{"compound": "Ga2Al2AsSb3", "space_group": "R3m", "method": "MACE-MPA-0 (machine-learned potential)", "formation energy [eV per atom]": -0.20}